Computed values

Calculations on the I–Au pair (neutral atoms, isolated) (lowest electronic state found, classical scattering by the repulsive part of the potential, by centre-of-mass energy) with scalar-relativistic CCSD(T) (remark: not checked against measurements) yield a momentum-transport cross section for collisions at 100 eV of 5.81 Å², a momentum-transport cross section for collisions at 300 eV of 3.91 Å², a momentum-transport cross section for collisions at 1000 eV of 2.29 Å² and a momentum-transport cross section for collisions at 3000 eV of 1.28 Å².
With scalar-relativistic MP2, we obtain for an isolated pair of neutral Ni and Xe atoms (lowest electronic state found, classical scattering by the repulsive part of the potential, by centre-of-mass energy) (remark: not checked against measurements; less sure, as one determinant describes the pair poorly; far from CCSD(T), as second order isn't enough) a momentum-transport cross section for collisions at 100 eV of 4.30 Å².